DFT results

rev-vdW-DF2 predicts that a Nb₄Mo₃Cr(110) slab [#123] (11.2-Å-thick slab) has a D(E) averaged from about 0.2 eV below to about 0.2 eV above EF of 0.923 states/eV per atom.
GGA-PBEsol predicts that an YHf₅N₆(010) slab [#12] (9.6-Å-thick slab) has a D(E) averaged from about 0.2 eV below to about 0.2 eV above EF of 0.393 states/eV per atom.
LDA predicts that an Y₄PtZn₂Al(112̄0) slab [#166] (12.4-Å-thick slab) has a D(E) averaged from about 0.2 eV below to about 0.2 eV above EF of 0.707 states/eV per atom.
HSEsol+SOC gives a TaNb₂C₂(112̄0) slab [#166] (7.8-Å-thick slab) a D(E) averaged from about 0.2 eV below to about 0.2 eV above EF of 0.459 states/eV per atom.
HSE predicts that a LaPdGa₂Si(100) slab [#44] (6.3-Å-thick slab) has a D(E) averaged from about 0.2 eV below to about 0.2 eV above EF of 0.529 states/eV per atom.
optPBE-vdW gives CrMnSe4 [P2/m] a D(E) averaged from about 0.2 eV below to about 0.2 eV above EF of 0.386 states/eV per atom, a spin polarization near the Fermi level of 61.57 % and a highest spin magnetic moment among all atomic sites of 3.047 μB.
r²SCAN predicts that a ZrMnGe(100) slab [#139] (11.3-Å-thick slab) has a D(E) averaged from about 0.2 eV below to about 0.2 eV above EF of 0.667 states/eV per atom, a spin polarization near the Fermi level of -2.79 % and a highest spin magnetic moment among all atomic sites of 4.292 μB.
HSE gives a BaIrIn₂(112̄0) slab [#160] (7.0-Å-thick slab) a D(E) averaged from about 0.2 eV below to about 0.2 eV above EF of 0.324 states/eV per atom.
GGA-PBEsol gives the (100) surface of TaAsTe [Immm] (7.1 Å film) a D(E) averaged from about 0.2 eV below to about 0.2 eV above EF of 0.690 states/eV per atom.
r2SCAN+SOC predicts that V₃Au₂ [#139] has a D(E) averaged from about 0.2 eV below to about 0.2 eV above EF of 0.760 states/eV per atom.
optB88-vdW predicts that the (001) surface of TiTaB3 [Cmcm] (7.7 Å film) has a D(E) averaged from about 0.2 eV below to about 0.2 eV above EF of 0.394 states/eV per atom.
AM05 gives a RhPtCu₄(110) slab [#123] (7.7-Å-thick slab) a D(E) averaged from about 0.2 eV below to about 0.2 eV above EF of 0.930 states/eV per atom.